Computed values

Crystal	Space group	Functional	Volume-normalized absorption cross section of a small nanosphere in water (400–700 nm) [μm²/μm³]	Volume-normalized absorption cross section of a small nanosphere in water (700–1350 nm) [μm²/μm³]
orthorhombic MgZr$_2$In$_5$	Pbam, no. 55	r2SCAN	13	6.7
monoclinic Hf$_2$GaGe	P2$_1$/m, no. 11	r2SCAN	13	6.0
orthorhombic Sr$_2$Pd$_2$Sb$_3$	Cmcm, no. 63	r²SCAN+rVV10	19	8.1
Ba2SrLaS4	P2/m	r²SCAN+rVV10	2.1	24
tetragonal Mg$_3$Ir$_4$Al	P4/mmm, no. 123	r2SCAN	24	5.1
trigonal YPdPtIn	P$\bar{3}$m1, no. 164	r2SCAN	25	5.7
Sr2BiTe	Cmcm	r²SCAN+rVV10	12	6.3
tetragonal NpOSe	P4/nmm, no. 129	r2SCAN	13	4.5
tetragonal LuB$_4$	P4/mbm, no. 127	r2SCAN	20	8.0
rhombohedral Sc$_4$PtCu$_3$	R$\bar{3}$m, no. 166	r2SCAN	28	7.2
Ni2Pd2Zn3	R-3m	r2SCAN	21	5.2
cubic BaPdZn$_3$	Pm$\bar{3}$m, no. 221	r2SCAN	16	9.8
tetragonal AcPtAl$_2$Ge	I4mm, no. 107	r2SCAN	14	5.2
W5RuPt4	P4/mmm	r2SCAN	9.3	3.5
tetragonal Y$_2$RhZn	P4/mmm, no. 123	r2SCAN	23	7.1
monoclinic Sn$_5$TeSe$_4$	C2/m, no. 12	r²SCAN+rVV10	8.5	1.9
tetragonal Au$_4$Sn$_2$BiSb	I4/mmm, no. 139	r2SCAN	6.3	1.8
monoclinic Mg$_4$Ni$_2$Sn$_5$	P2/m, no. 10	r2SCAN	11	2.3
HfNb2Re3	P4/mmm	r2SCAN	9.2	4.6
tetragonal La$_3$Mg$_2$Zn	P4/mmm, no. 123	r2SCAN	20	4.9
hexagonal Ti$_4$AlC$_2$Sb	P$\bar{6}$m2, no. 187	r2SCAN	16	5.2
orthorhombic Zr$_3$Ag$_4$Zn$_2$	Cccm, no. 66	r2SCAN	14	3.0
tetragonal ScZr$_4$Ru$_5$	P4/mmm, no. 123	r2SCAN	10	4.5
In2Ga6Sn	P-3m1	r2SCAN	4.1	1.2
orthorhombic Ta$_5$Al$_3$	Cmmm, no. 65	r2SCAN	12	4.5
FeCo3	Pm-3m	r2SCAN	16	4.2
NaCl-type YbSe	-	r²SCAN+rVV10	11	12
monoclinic La$_4$Bi$_3$N$_2$	C2/m, no. 12	r²SCAN+rVV10	11	8.0
Hf3CoBi	P21/m	r2SCAN	13	5.3
C14 Laves phase ThMn$_2$	P6$_3$/mmc, no. 194	r2SCAN	14	3.5
orthorhombic ScGa$_4$	Imma, no. 74	r2SCAN	8.5	2.3
tetragonal WPd$_6$Ag	P4/mmm, no. 123	r2SCAN	9.2	2.4